At the PBEsol level, Au substituting for Ag (site 1 of 3) in Ag6Cu (I4/mmm) (1 in 30) shows a density of electronic states g(E) within roughly 0.4 eV on either side of the Fermi level of 0.265 states/eV per atom.
According to r²SCAN, P substituting for As (site 1 of 5) in gallium aluminum arsenide Ga₃Al₂As₅ (Cm) (1/15 substitution) has a cell parameter a of 6.930 angstrom, a cell length b of 4.002 angstrom, a unit-cell edge length c of 16.48 angstrom, an average of the 4 shortest interatomic distances from the doping site of 2.385 angstrom and a relative change in volume per atom of -0.786 %.
When Cr3Si (Pm-3n) is measured, the band gap is 0 eV (A15, metallic, no gap). According to HSE06, the chromium silicide Cr₃Si (Pm3̄n) has a theoretical band gap of 0.00 eV.
According to SCAN+rVV10, P substituting for Te (site 3 of 4) in Cd₅S₂Te₄Zn (P1) (1/8 substitution) (remark: doubtful: it includes the strain energy of another functional's geometry) has a substitution energy E_sub of 1.35 eV.
At the LDA level, a (112̄0)-oriented surface of sodium zirconium sulfide NaZrS₂ (R3̄m) (film thickness 7.2 Å) shows a work function Φ of 3.85 eV.
According to N12, Cu4As (I4/m) has an elastic constant C33 of 161.8 GPa, an elastic constant C44 of 47.19 GPa, a Poisson's ratio νH in the Hill approximation of 0.378, a polycrystalline longitudinal sound velocity of 4.384 km/s, a shear sound speed (polycrystalline) of 1.941 km/s and a Debye temperature from elastic wave velocities of 282.0 K.
According to PET-OMAD-S (machine-learned potential), the (100) surface of YScIn2N4 (I-4m2) (7.1 Å film) has a γ_surf of 0.93 J/m2.
According to r2SCAN+D3(BJ), a (101̄0)-oriented surface of strontium magnesium sulfide Sr₂MgS₃ (P3̄m1) (film thickness 14.0 Å) has an ionisation energy of 4.45 eV.